Calculated properties

At the r²SCAN+rVV10 level, Sn4P3 (R-3m) shows a modulus of rigidity (G) of 43 GPa and a modulus of elasticity in tension of 105 GPa.
At the r²SCAN level, BaGa(BO3)F2 (P-62c) shows a modulus of rigidity (G) of 42 GPa and a modulus of elasticity in tension of 107 GPa.